First-principles data

1. ordered Zr0.5Hf0.5Zn2 in F-43m, no. 216: MACE-MPA-0 (machine-learned potential) energy of formation -0.26 eV per atom
2. Hf3VAl2C2 in P3m1, no. 156: WC (remark: doubtful: it includes the strain energy of another functional's geometry) energy of formation -0.66 eV per atom
3. CuCdAlS3 in Cm, no. 8: r²SCAN+D3(BJ)-ATM energy of formation -0.94 eV per atom
4. PtAuAgIn in P42/mmc: PBEsol energy of formation -0.21 eV per atom
5. MgCdGe2As4 in I-4, no. 82: LDA energy of formation -0.16 eV per atom
6. Zn2PS4 in I-42m, no. 121: mBEEF (remark: doubtful: it includes the strain energy of another functional's geometry) energy of formation -0.34 eV per atom
7. SrCdIn in C2/m, no. 12: r²SCAN energy of formation -0.51 eV per atom
8. C5Si3 in Cm: r²SCAN+SOC energy of formation 0.07 eV per atom